Computed values

MgSr (Pm-3m) | MACE-MPA-0 (machine-learned potential) | ΔEf: -0.05 eV atom⁻¹